DFT results

| Formula | Space group | Case | Functional | Remark | Result |
|---|---|---|---|---|---|
| aqueous cleavage of the Si-O bond of SiF-O at a corner of the cube Si8O12, whose other corners bear H (a cluster model of SiO2) by water (helped by H3PO4) | - | 1 M etchant, 3 more waters treated explicitly, associative channel | ωB97M-V/C-PCM//B3LYP-D4 | this method missed its lab check | free energy of the pre-reaction complex with respect to the isolated reactants at 25 °C 30.2 kJ/mol; relative Gibbs energy of TS1 (Si-O bond forming and H transfer, 25 °C, separated reactants taken as zero) 84.4 kJ/mol; Gibbs free energy change for forming the intermediate adduct from the separated reactants at 25 °C 76.3 kJ/mol; G(TS2) − ΣG(isolated reactants) for Si–O bond breaking with 2 H transfers at 25 °C 86.3 kJ/mol; ΔG(separated reactants → product complex) at 25 °C 28.4 kJ/mol |
| bare monoclinic HfO2(001) | - | ordered monolayer of the carboxylic acid C7H5F9O2 (R-COOH → RCOO* + H*, R = 1H,1H,2H,2H-perfluorohexyl, H* on a surface anion), 3.79 molecules per nm², 1 per cell | BEEF-vdW on rev-vdW-DF2 geometries | this kind of calculation missed its lab check; such changes were mostly too negative; the surface may rebuild to a lower form; includes a rearrangement of the surface | work function shift relative to the uncoated surface, from the vacuum potential step in the absence of band bending 0.05 eV |
| a-In–Ga–Zn–O with cation ratio In:Ga:Zn = 1:2:1 | - | Zn atom (bonded to 5 O at 1.88 to 2.36 Å), defect-free, melt-quenched sample 7 | LAK on r²SCAN geometries | such values missed their lab check; a learned potential made the glass | C_Q(⁶⁷Zn) -22.5 MHz |
| SiCl4 adsorbed on Ni/Si-terminated NiSi(111) precovered with 1.9 Me-amd per nm² | - | 1.54 nm² cell, Me-amd: N,N'-dimethylacetamidinate | rev-vdW-DF2 | the search may have missed a lower arrangement of the layer | maximum Cl-Si bond length within the adsorbate 2.04 angstrom |
| a-In–Ga–Zn–O with cation ratio In:Ga:Zn = 5:1:3 | - | In atom (with a share of the trapped electrons; neighbours O at 2.19, 2.20 and 2.21 Å; nearest metal Zn at 2.75 Å; 4.07 Å from the defect) at interstitial H (charge -1; as a hydroxyl; nearest metals Zn at 2.6 Å, In at 2.6 Å, Ga at 2.6 Å, Zn at 2.6 Å and Ga at 2.7 Å) | r²SCAN ΔSCF | not checked against measurements; a learned potential made the glass; it may ionize in a larger cell; metals trap two of the electrons, and in HSE06 such forms are almost never as stable as charge +1; includes a lasting rearrangement of the glass; without the cell's charged background, about 0.2 eV higher per unit of positive charge | ΔE$_{B}$(In 3d) with respect to the pristine-film In average -0.38 eV |
| H/Si$_{0.5}$Ge$_{0.5}$(100)-(2×1) at a coverage of one H on each dimer atom | - | etch step (*Si)SiH3 → *SiH + SiH2(g) (SiH2 leaving; once the site has reacted with 2 H2), the Si atom with initial neighbours H 1.48 Å, H 1.49 Å, H 1.49 Å, Si 2.35 Å, cleaving both its 1.48 Å and its 2.35 Å bond, 1.22 nm² slab cell | HSE06-D3(BJ)//r²SCAN+rVV10 with a ωB97M-V cluster correction | r2SCAN+rVV10 missed its lab check on barriers; a lower path may exist; may include the relief of strain in an etched pit; no saddle was found; one random arrangement of the alloy | ΔE‡ 2.59 eV |
| SiHI$_{2}$ on the Si-terminated tetragonal WSi$_{2}$(112) surface at an initial Br coverage of 6.4 atoms/nm² | - | periodic surface cell of 1.24 square nanometres | r²SCAN+rVV10//rev-vdW-DF2 | the same calculation in rev-vdW-DF2 missed its lab check on clean surfaces; the surface itself rearranges; the layer rearranges into a higher form than its reference, and a lower one may exist; the layer has a lower arrangement that the search missed | ΔE$_{f}$ (vs. HI(g), SiH$_{4}$(g), H$_{2}$(g)) -1.59 eV |
| a-InZnO (In:Zn = 2:1) | - | O atom (bonded to 3 In and 1 Zn; 2.99 Å from the defect) at an O vacancy (charge 0; the missing O was bonded to 3 In and 1 Zn; nearest metals In at 2.0 Å, In at 2.1 Å, In at 2.5 Å, Zn at 2.8 Å and In at 3.0 Å) | LAK on r²SCAN geometries | such values missed their lab check; a learned potential made the glass; it may ionize in a larger cell | ¹⁷O quadrupolar coupling constant C_Q 1.13 MHz |
| moly disilicide | I4/mmm | Be diffusion via vacancies, substituting for Si, as a complex with a vacant Si site | optB86b-vdW on r²SCAN geometries | the same calculation in r2SCAN missed its lab check; may not be converged with the cell's size | activation energy of diffusion at a fixed vacancy concentration 0.96 eV |
| beta-Ga2O3 | C2/m | Pb on Ga's site, charge 0, spin 1/2, on the Ga site with 6 O at a mean 2.00 Å, about Cs symmetry, nucleus: Ga with 4 O at 1.81 to 1.85 Å, 3.44 Å from the atom with the most spin, mean of 2 alike | DFT-HSE06 | this charge is never the stable one; the isotropic part lacks core polarization | ⁶⁹Ga principal hyperfine coupling constant (smallest in magnitude) 26.0 MHz; middle principal value of A(⁶⁹Ga) by magnitude 26.2 MHz; gallium-69 hyperfine parameter along the principal axis of strongest coupling 31.9 MHz |
| MgO | Fm-3m | Al on Mg's site next to interstitial H, charge +1, spin 1/2, about Cs symmetry, nucleus: Mg with 1 H at 1.91 Å and 6 O at 2.08 to 2.18 Å, 1.91 Å from the atom with the most spin | DD-PBE0 on HSE06 geometries | this charge is never the stable one; the isotropic part lacks core polarization | isotropic part of the ²⁵Mg hyperfine tensor 3.58 MHz; anisotropic ²⁵Mg hyperfine coupling constant b (A∥ = a + 2b) -0.49 MHz |
| dissociation step *CCC → *C2 + *C on the (110) facet of CoSi$_{2}$ terminated by both Co and Si | - | - | rev-vdW-DF2 | not checked against measurements | reaction energy at infinite separation of the adsorbed species 0.55 eV |
| c-diindium trioxide | - | Al-Hf pair (Al$_{\mathrm{In}}$–Hf$_{\mathrm{In}}$), charge +1, on the In site with 6 O at 2.18 Å and the In site with 6 O at 2.13 to 2.23 Å, atom: Hf with 6 O at 2.05 to 2.18 Å, part of the defect | PBEsol ΔSCF on r²SCAN geometries | such values missed their lab check, which had only other elements; the frozen core may make Hf's shifts 10 to 20% too large | Hf 4f XPS chemical shift vs. Hf on the In site (q = +1) -0.01 eV |
| SiO$_{2}$/Si(110) interface | - | Si atom (bonded to 2 H at 1.48 to 1.50 Å and 2 Si at 2.33 to 2.34 Å; bonded to the added H; 0.1 Å into the Si from the interface) at interstitial H (charge -1; 1.3 Å into the amorphous SiO2 from the interface) in a stack | DFT-HSE06 | one small model of the interface | ground-state intrinsic atomic orbital (IAO) charge on the silicon atom 0.14 e |
| polar orthorhombic (Pca21) Hf0.5Zr0.5O2 with N on 3.12% of the anion sites and compensating vacancies on 1.56% of the O sites | - | (111) film at -2% biaxial strain, one quasi-random Hf16Zr16O61N2 cell, uniform polarization reversal with the polar and spacer layers swapping roles | DFT-PBEsol | not checked against measurements | transition-state energy for polarization switching, relative to the initial polar state 59.9 meV per formula unit; energy difference between the reversed and initial states at fixed dopant positions 41.5 meV per formula unit; ferroelectric polarization P$_{s}$ along c, half of the total reversal 2P_s 55.1 μC/cm2 |
| N-on-O substitutional defect near the amorphous HfO$_{2}$/amorphous InGaZn$_{4}$O$_{7}$ heterointerface | - | site in the amorphous InGaZn$_{4}$O$_{7}$ film, 6.5 Å off interface 2, bonds to 1 gallium, 1 indium and 2 zinc | TASK | one site in one model; includes a wider rearrangement of the stack; not converged with the cell's size; an unsure charge correction; the same calculation in HSE06 missed its lab check | Hubbard U of the defect level, U_eff, with q = +4 as the middle charge state -0.54 eV; Hubbard U of the defect level, U_eff, with q = +3 as the middle charge state 1.40 eV; Hubbard U of the defect level, U_eff, with q = +2 as the middle charge state -0.75 eV |